Computed values

- dipalladium silicide (Pd₂Si) (P6̄2m), Ca dissolved, element-rich limits at μ_i = μ_i(pure element) or where a vacancy formation energy reaches zero, other compounds neglected: r2SCAN (remark: this method missed its lab check; this route is in doubt) equilibrium activation energy for diffusion by the Pd vacancy mechanism, relative to its most stable site (Pd-rich limit) 3.69 eV, equilibrium activation energy for diffusion by the Pd vacancy mechanism, relative to its most stable site (Si-rich limit) 1.31 eV
- molybdenum monophosphide (MoP) (P6̄m2), point defect Ga_P: RPBE on r2SCAN geometries (remark: not checked against measurements) dissolution energy of Ga with elemental bulk Ga and P as reference states 1.49 eV
- a-InZnO (In:Zn = 2:1), In atom (bonded to 5 O at 2.05 to 2.27 Å), undefected host, quenched structure no. 8: HSE06 on r2SCAN geometries (remark: such values missed their lab check, which had only other elements; a learned potential made the glass) ¹¹⁵In nuclear quadrupole coupling constant (C_Q) 194 MHz
- a-InGaO (In:Ga = 1:2), O atom (bonded to 1 In and 2 Ga; 3.40 Å from the defect) at an O vacancy with one H 3.6 Å away (charge -1; as H on metal; the missing O was bonded to 1 In and 2 Ga; the metals nearest to the vacant site are In at 1.5 Å, Ga at 1.7 Å, In at 2.5 Å, Ga at 3.0 Å and Ga at 3.3 Å): r2SCAN (remark: such values missed their lab check; a learned potential made the glass; metals trap two of the electrons, and in HSE06 such forms are almost never as stable as charge +1) C_Q(¹⁷O) 5.93 MHz, quadrupolar asymmetry parameter η_Q 0.48
- MoBr₄/Mo₃Si(110) (Si-terminated, Si precoverage 17.7 nm⁻²), A = 1.35 nm²: rev-vdW-DF2 (remark: this method missed its lab check on clean surfaces; the surface itself rearranges; it may split as it lands; the search may have missed a lower arrangement of the layer) coverage-induced change in adsorption energy from the clean surface (positive if weaker) 0.78 eV
- ZrSi2 (Cmcm): r2SCAN (remark: not checked against measurements) bulk ballistic conductance per unit area along [001] at 300 K 0.374 ×10¹⁵ S/m²
- amorphous In-Ga-Zn-O (In:Ga:Zn = 10:1:1), In atom (bonded to 6 O at 2.11 to 2.25 Å) (the lower in coupling of 2 such), undefected host, quenched structure no. 5: HSE06 on r2SCAN geometries (remark: such values missed their lab check, which had only other elements; a learned potential made the glass) ¹¹⁵In nuclear quadrupole coupling constant (C_Q) 139 MHz
- hydroxyl-covered α-Al₂O₃(0001) bearing 5.1 bridging and 5.1 terminal OH per nm², surface O atom (bonded to Al, and to Si of the adsorbate; 0.1 Å below the adsorbate-free surface's top heavy atom) beside the adsorbed product of the step O-H* + SiH(NMe2)3 → O-SiH(NMe2)2* + HNMe2, coverage 0.73 × 10¹⁴ cm⁻²: PBEsol ΔSCF on r2SCAN+rVV10 geometries (remark: its lab check passed, but had no case like this; the product may have lower forms) O 1s binding energy (referenced to the vacuum level of the adsorbate-free surface, calibrated to one measured line) 536.54 eV, O 1s BE shift from the substrate signal 0.03 eV
- Mn impurity in a Σ3 [11̄0](112) symmetric tilt boundary of FCC Rh, substituted for Rh, areal solute concentration 1.41 atoms/nm²: PBEsol (remark: the solute's site lies off the boundary plane) moment on the Mn solute atom 2.94 Bohr magnetons
- rutile SnO2 (P42/mnm), Nb on Sn's site next to a vacancy of Sn, in its lowest form at each charge: HSE06 (remark: the supercell may bias an open shell's anisotropy; not checked against measurements) algebraically smallest eigenvalue of P_ij, the elastic dipole tensor, in the -2 charge state with E_F at the valence-band edge (positive if the crystal expands) 2.0 eV, P_2 (principal elastic dipole components ordered P_1 ≤ P_2 ≤ P_3, positive = expansive), q = -2, E_F = E_VBM 7.1 eV, largest elastic dipole eigenvalue at charge -2, Fermi energy at the valence-band maximum (positive if the lattice expands) 13.8 eV
- (101) facet of SiO₂ in the α-cristobalite phase capped with 4.9 F per nm², surface Si atom (bonded to 3 O, and to N of the adsorbate; 1.8 Å below the adsorbate-free surface's top heavy atom) beside reacted Zr(NMe2)4 (split into C6H18FN3Zr (with F from the slab, on O and Si) and C2H6N (on Si)), coverage 0.61 × 10¹⁴ cm⁻²: r2SCAN+rVV10 (remark: other products may be lower) d_min(Si–O) 1.61 angstrom, longest Si–O bond length 1.62 angstrom, Si–N bond length to the adsorbate 1.71 angstrom
- Ti-doped ZnO (P63mc, 1.39% of Zn sites substituted, 5.9×10²⁰ cm⁻³), periodically repeated neutral dopants, lattice constants fixed at the undoped r2SCAN values, no SOC: TASK on r2SCAN geometries (remark: the same calculation in HSE06 missed its lab check) Burstein–Moss shift of the undoped host at the same electron concentration in the rigid-band approximation 1.281 eV, rigid-band conductivity effective mass of the pure host at the same free-electron density 0.460 m₀, ħω_p (unscreened, undoped host in the RBA, equal electron density) 1.88 eV
- monolayer SnSe2 on a polar monolayer of α-In2Se3-type Al2Se3, 1×1 on 1×1 cells, the polar layer strained to fit, the polar layer's dipole towards SnSe2, which lies on its fourfold side: r2SCAN+rVV10 (remark: not checked against measurements; rough, as the gap is nearly or fully closed) energy of the SnSe₂ valence-band top with respect to the polar layer's valence-band top -1.098 eV, top of the SnSe₂ valence band referred to the vacuum level under the polar layer -8.087 eV, ΔE_C (SnSe₂ − polar layer) -2.057 eV, conduction-band minimum (CBM) energy of SnSe₂, with the vacuum level below the polar layer set to zero -6.958 eV
- reaction SiH3CH3* → SiH2CH3* + H* on Si-terminated MnP-type RhSi(011) (axes b < a < c) precovered with 8.8 CH3 per nm², A = 1.58 nm²: r2SCAN+rVV10//rev-vdW-DF2 (remark: the same calculation in rev-vdW-DF2 missed its lab check on clean surfaces' barriers; the layer has a lower arrangement that the search missed; the barrier may be too high, as the path starts above the reactants' lowest state; counts from the reactant's rearranged layer; the top may be too high, as its layer is in a higher form than the reactant's; the search may have missed a lower arrangement of the layer) saddle-point energy with respect to the gaseous reactant 0.97 eV
- gaseous AlH3(SMe2), name: (dimethyl sulfide)trihydridoaluminium: G0W0@ωB97X-D3(BJ)//ωB97X-D3(BJ) (remark: not checked against measurements) ionisation energy of occupied level 2, counted from the highest, degenerate levels grouped 10.5 eV, ionisation energy of occupied level 3, counted from the highest, degenerate levels grouped 12.4 eV, ionisation energy of occupied level 4, counted from the highest, degenerate levels grouped 13.9 eV, ionisation energy of occupied level 5, counted from the highest, degenerate levels grouped 14.0 eV, ionisation energy of occupied level 6, counted from the highest, degenerate levels grouped 15.3 eV, ionisation energy of occupied level 7, counted from the highest, degenerate levels grouped 15.7 eV
- amidinate ligand loss Al(Me-amd)Cl₂* → AlCl₂* + Me-amd* on mixed Al/Ru-terminated RuAl(110), Me-amd: N,N'-dimethylacetamidinate: rev-vdW-DF2 (remark: this method puts whole depositions too far uphill) ΔE_r (each adsorbed species calculated separately) 0.16 eV
- antiparallel bilayer of CdI2-type ZnCl2 on GaS midway between AbbA BaC and AbbA CbA stacking, sites labeled bottom to top, uppercase for anions and lowercase for cations, strained to the same lattice parameter: LDA (remark: not checked against measurements) sliding energy relative to the AbbA BaC registry 10.82 meV per unit cell, spacing of the atomic planes bounding the van der Waals gap 3.136 angstrom, potential step (top vacuum minus bottom vacuum) 85.1 mV
- outward diffusion of F at the stepped Ir(211) surface, the most weakly bound atom of an adsorbed layer of 9.6 F atoms/nm² (7 per cell), with the others left on the surface, from its most stable site 2.15 to 4.3 Å deep to that up to 2.15 Å deep: rev-vdW-DF2 (remark: not checked against measurements; the saddle leads to a state with a displaced host atom) effective barrier for the overall process, ZPE not included 0.11 eV, zero-point energy correction to the barrier -0.04 eV, frequency prefactor evaluated at 300 °C 9.7e+12 s⁻¹
- a-Ta₂O₅ with 4.7 OH/nm², reaction O-H* + O-Zr(NEtMe)3* → (O)2Zr(NEtMe)2* + HNEtMe (later ligand exchange; following O-H* + Zr(NEtMe)4 → O-Zr(NEtMe)3* + HNEtMe; the grafted Zr is bonded to one O and one OH of the surface), surface supercell of 1.27 nm²: rev-vdW-DF2//r2SCAN+rVV10 (remark: not checked against measurements; one patch of a glass that a learned potential made) E_rxn to the isolated products, best site sampled -0.35 eV
- bare GaAs(110) surface, C atom (bonded to 2 F and C, and to Ga of the surface) of intact adsorbed hexafluorobutadiene, coverage 0.74 × 10¹⁴ cm⁻²: r2SCAN+rVV10 d_min(C–F) 1.36 angstrom, longest C–F bond length 1.40 angstrom, bonded C–C distance 1.51 angstrom, C(adsorbate)-Ga(surface) bond distance 2.05 angstrom, height above the topmost non-hydrogen atom of the adsorbate-free surface 1.6 angstrom
- antiparallel bilayer of CdI2-type ZnBr2 on SnS2 in AbC CbA stacking, sites labeled bottom to top, uppercase for anions and lowercase for cations, strained to the same lattice parameter: LDA (remark: not checked against measurements) E − E(AbC AcB) 55.37 meV per unit cell, spacing of the atomic planes bounding the van der Waals gap 3.713 angstrom, potential step (top vacuum minus bottom vacuum) 26.5 mV
- aluminium (Al) (Fm3̄m), decohesion at a (111) layer of interstitial boron atoms, boron sheet concentration 3.63/nm², equivalent to 1 in every 4 primitive planar cells, neutral supercell, split at an interlayer distance of 2.30 Å: RPBE on rescaled r2SCAN geometries (remark: not checked against measurements) change in relaxed ideal work of fracture per B atom (energy at the new surface minus that in the bulk, negative if embrittling) -0.04 eV, relative change in relaxed W_sep vs. the pure crystal -1.4 %, relaxed W_sep (total for the two surfaces) 1.492 J/m^2
- boron monoarsenide (BAs) (F4̄3m), Si_B at the As core of the 30° Shockley partial dislocation, Burgers vector 1/6⟨112⟩, line along ⟨110⟩, glide plane (111), core structure: glide set, with its core atoms paired along the line, one defect per 13.5 Å of line: r2SCAN (remark: not checked against measurements; includes the potential of a charged line, which depends on the cell) core-site defect level (+1/-1) above bulk E_v 0.40 eV
- reaction of H₃PO₄ with AlCl₂(H₂O)–NH₂ (model compound for AlN) that cleaves the Al–N linkage in aqueous solution, 3 additional explicit water molecules, 1 M etchant, pathway in which the metal first binds the incoming group: ωB97M-V/SMD//B3LYP-D4 (remark: this method missed its lab check; the metal has fewer neighbors than in many solids, so may react far more easily than its film; the metal may hold too few waters; ωB97M-V's barriers on metals are below measured ones) ΔG‡(25 °C, largest rise from reactants or any earlier minimum) 64.5 kJ mol⁻¹, log10(k_Eyring/s⁻¹) per bond at 25 °C with 1 mol/L etchant 1.5
- hafnium monocarbide (HfC) (Fm3̄m), pure shear stress on the (001) plane in the [110] direction: r2SCAN true shear stress at a shear strain of 1.4% 2.63 GPa, true shear stress at a shear strain of 3.5% 6.55 GPa, true shear stress at a shear strain of 7% 12.9 GPa, true shear stress at a shear strain of 10.5% 18.8 GPa, true shear stress at a shear strain of 14% 24.0 GPa, true shear stress at a shear strain of 17.5% 28.3 GPa
- interstitial O near the interface of amorphous ZrO2 on amorphous SiO2, 0.4 Å into the amorphous ZrO2 from interface 1, bonded to 1 O + 1 Zr at charge +2, bonded to 1 Si + 1 Zr at charge -2: HISS (remark: one site in one model; a metastable level in HSE06; includes a wider rearrangement of the stack; not converged with the cell's size; the same calculation in HSE06 missed its lab check) E_t − E_v (+1/-2), a-ZrO₂ 1.79 eV, E_t − E_v (0/-1), a-ZrO₂ 2.08 eV, E_t − E_v (-1/-2), a-ZrO₂ 1.60 eV
- amorphous In-Ga-Zn-O (In:Ga:Zn = 4:1:1), O atom (neighbours Ga at 1.89 Å (which has 5 O), In at 2.07 Å (5 O), In at 2.24 Å (5 O)), quenched, defect-free, sample ID 5, 1 eV broadening applied, energy calibrant: measured ZnO peak: r2SCAN with a full core hole (remark: not checked against measurements; a learned potential made the glass) O K-edge XAS peak cross-section (1st of 3 peaks) 0.93 Mb, peak absorption cross section at the oxygen K edge (2nd peak out of 3) 0.70 Mb, O K-edge XANES intensity at the top of peak 3 of 3 (as a cross section) 0.45 Mb
- Ta interstitial in a-Ru₅₀Ti₅₀, relaxed from the largest voids, site-averaged: RPBE on r2SCAN geometries (remark: the same calculation in r2SCAN missed its lab check; a learned potential made the glass; single hops understate the barrier to diffusion) minimum single-hop barrier 1.02 eV
- ruthenium metal (Ru) (P6₃/mmc), sulfur atoms randomly occupying ruthenium lattice sites, 6.2 defects per 100 lattice sites: PBEsol smallest nearest-neighbour separation between sulfur atoms 3.13 angstrom, closest S···Ru contact 2.27 angstrom, smallest nearest-neighbour separation between ruthenium atoms 2.54 angstrom
- aqueous [VO(C2H5O7P2)(OH)(H2O)2]²⁻, distorted octahedral, doublet, ligand bound by 2 phosphoryl O, protonated at alcohol O and phosphoryl O; ligand, in any protonation state: 1-hydroxyethane-1,1-diphosphonate: B3LYP-D4/C-PCM with no outer waters shortest V–O(phosphoryl) bond length 1.976 angstrom, longest bond length from V to the ligand's phosphoryl O 2.008 angstrom, bond length R(V–O_oxo) 1.608 angstrom, bond length R(V–OH) 1.909 angstrom, shortest V–OH2 bond length 2.133 angstrom, longest V–O(aqua) distance 2.476 angstrom
- monoclinic ZrO2 (P21/c), La on Zr's site next to Ta on Zr's site, charge -1, spin 1/2, about C1 symmetry, nucleus: Ta with 7 O at 1.99 to 2.25 Å, part of the defect and with the most spin: r2SCAN on HSE06 geometries (remark: transition-metal guests' couplings missed their lab check; the orbital term is left out, and may be large; the isotropic part lacks core polarization; in a test radical the isotropic part was over 25% off the all-electron value) ¹⁸¹Ta anisotropic hyperfine parameter b (A∥ = a + 2b) -51.6 MHz
- bare WC(0001), ending in W, ordered monolayer of the amine C4H11N (R-NH2 → RNH2*, R = butyl): optB88-vdW on rev-vdW-DF2 geometries (remark: not checked against measurements; a small difference, which magnifies errors) energy change per molecule added on taking the packing density from 3.90 to 4.55 per nm² (negative if energy is released) -1.2 eV, energy change per molecule added on taking the packing density from 4.55 to 5.47 per nm² (negative if energy is released) -0.9 eV